Computed values

compound, symmetry, case, theory, remark, result
orthorhombic GaAlPAs, Pmm2, "neutral gallium antisite on the arsenic site (GaAs), 32 atoms per supercell", DFT-PBEsol, doubtful, total spin moment per cell 0.220 μB; maximum site-projected spin moment 0.042 μB
orthorhombic Ge2STe, Pmc21, "sheet, 1L nanosheet", DFT (LDA), doubtful, average electron effective mass 0.19 m_e
BaSrPdAl, R3m, -, DFT-PBEsol, -, formation enthalpy -0.44 eV per atom
tetragonal La2Pt3AgSn4, P-4m2, "neutral lanthanum vacancy (VLa), pure-element reservoirs, 30-atom supercell", DFT-r2SCAN, -, E_f 4.34 eV
Ba2MgPd4In3, P-4m2, "neutral Pd vacancy (site 1 of 3), 30-atom cell", DFT-r2SCAN, -, mean outward relaxation of the nearest neighbours around the defect -0.141 Å; max. displacement of host atoms 0.160 Å
CaAg2Cu9, C2/m, "neutral Ag vacancy, 36-atom cell, from the pure elements", DFT-HSE06, doubtful: it includes the strain energy of another functional's geometry, E_f 1.33 eV
orthorhombic SrHfO3, Cmcm, "barium-on-strontium substitution (BaSr) (8-fold site), 1 out of 8", rVV10, doubtful: it includes the strain energy of another functional's geometry, energy of substitution 0.06 eV
orthorhombic CaScCuS2Te, Cmcm, "neutral tellurium antisite on the sulfur site (TeS), 36 atoms per supercell", DFT-r2SCAN, -, max. displacement of host atoms 0.261 Å
hexagonal YbHg2, P6/mmm, "scandium-on-ytterbium substitution (ScYb), 1 out of 12", vdW-DF2, -, energy of substitution 1.26 eV
monoclinic VNbO4, C2/m, -, PET-OMat-S (machine-learned potential), -, θ_D from elastic constants 501.6 K
LiCaGaN2, P21/c, "(010) surface, 10.3 Å film", DFT-HSE06, -, valence band maximum below the vacuum level 4.45 eV
monoclinic Ga2Se5, C2/m, -, DFT (LDA), -, average electron effective mass 0.16 m_e